DFT results

P42/mnm TiO2(110) on I4/mmm Pr2O2Te(101); r²SCAN+rVV10; interface separation energy 0.839 J/m²; minimum interfacial distance 2.47 Å; interface dipole Δ 1.84 eV
Ru7B3(0001) on ThSe2(001); r²SCAN+rVV10 (remark: this method failed a lab check: work of separation); interface separation energy 2.26 J/m²
Al(111) on Mg4Nb2O9(0001); r²SCAN+rVV10 (remark: this method failed a lab check: work of separation); interface separation energy 0.662 J/m²
RbO(001) on Ge(110), lattice match 3; r²SCAN+rVV10; interface separation energy 0.460 J/m²; minimum interfacial distance 3.59 Å; interface dipole Δ -3.22 eV
P213 CoSi(111) on P63mc GaN(10-10); r²SCAN+rVV10 (remark: this method failed a lab check: work of separation); interface separation energy 2.85 J/m²
P-3m1 BaMg2As2(10-11) on P42/mnm TiO2(100); r²SCAN+rVV10; interface separation energy 0.657 J/m²; minimum interfacial distance 2.01 Å; interface dipole Δ -1.52 eV
Pnma Sr2Si(100) on I41/amd NbBO4(110); r²SCAN+rVV10; interface separation energy 1.07 J/m²; minimum interfacial distance 2.40 Å
Pnnm Ti2Se(100) on I4/mmm Pt2Si(101); r²SCAN+rVV10; interface separation energy 2.82 J/m²; minimum interfacial distance 2.39 Å; Φ(Ti2Se) − Φ(Pt2Si) -1.16 eV
Sn(100) on ZrPtGe(001), lattice match 3; r²SCAN+rVV10; interface separation energy 2.22 J/m²; minimum interfacial distance 2.61 Å; Φ(Sn) − Φ(ZrPtGe) -0.529 eV
C2/m TaSb2(20-1) on C2/m NbSb2(20-1); r²SCAN+rVV10; interface separation energy 2.02 J/m²; minimum interfacial distance 2.80 Å; Φ(TaSb2) − Φ(NbSb2) 0.0409 eV
P63/mmc MnTe(11-20) on P63mc CdSe(10-10); r²SCAN+rVV10; interface separation energy 0.694 J/m²; minimum interfacial distance 2.60 Å; interface dipole Δ -0.0113 eV
MgAs4(101) on SrGeTeO6(11-20); r²SCAN+rVV10; interface separation energy 1.45 J/m²; minimum interfacial distance 1.75 Å; interface dipole Δ -0.632 eV
trigonal GeO2(10-11) on BaMg2Sb2(0001), lattice match 2; r²SCAN+rVV10; interface separation energy 1.80 J/m²; minimum interfacial distance 1.93 Å; interface dipole Δ 1.10 eV
CsF(100) on PbSe(100), lattice match 2; r²SCAN+rVV10; interface separation energy 0.275 J/m²; minimum interfacial distance 2.45 Å; interface dipole Δ -2.07 eV
Pd4Se(100) on Au(111); r²SCAN+rVV10; interface separation energy 2.97 J/m²; minimum interfacial distance 2.70 Å; Φ(Pd4Se) − Φ(Au) -0.412 eV
AgAlS2(110) on La2O2Te(102); r²SCAN+rVV10; interface separation energy 0.921 J/m²; minimum interfacial distance 1.77 Å; interface dipole Δ 2.10 eV
TiS2(0001) on BAs(111)B; r²SCAN+rVV10; interface separation energy 0.737 J/m²; minimum interfacial distance 1.97 Å; interface dipole Δ 1.03 eV
InGaP2(100) [zincblende (110)] on cubic SrZrO3(100), lattice match 3; r²SCAN+rVV10; interface separation energy 0.964 J/m²; minimum interfacial distance 2.22 Å; interface dipole Δ 1.83 eV
Fm-3m SrS(100) on F-43m BAs(100); r²SCAN+rVV10; interface separation energy 0.787 J/m²; minimum interfacial distance 1.94 Å; interface dipole Δ -1.82 eV
Pt2Si(101) on Ti3Ge(110); r²SCAN+rVV10; interface separation energy 3.31 J/m²; minimum interfacial distance 2.40 Å; Φ(Pt2Si) − Φ(Ti3Ge) 1.25 eV
HfTe3(001) on Ti(0001); r²SCAN+rVV10; interface separation energy 2.25 J/m²; minimum interfacial distance 2.69 Å; Φ(HfTe3) − Φ(Ti) 0.147 eV
P-31c Ti6O(0001) on P63/mmc Ti(0001); r²SCAN+rVV10; interface separation energy 4.75 J/m²; minimum interfacial distance 2.87 Å; Φ(Ti6O) − Φ(Ti) -0.00360 eV
Si(110) on RbPrSe2(10-14); r²SCAN+rVV10; interface separation energy 0.715 J/m²; minimum interfacial distance 2.36 Å; interface dipole Δ 1.50 eV
Na(100) on PrMg(100); r²SCAN+rVV10; interface separation energy 0.720 J/m²; minimum interfacial distance 3.60 Å; Φ(Na) − Φ(PrMg) 0.0650 eV